Computed values

| Compound | Space group | Case | Functional | Remark | Result |
|---|---|---|---|---|---|
| Zn3S2Se | P3m1 | neutral Se vacancy (site 2 of 2), 36-atom cell, from the pure elements | LDA | - | defect formation enthalpy ΔH_f 3.4 eV |
| SnSeS | - | sheet | HSE06@PBE | doubtful | ionisation energy 6.8 eV |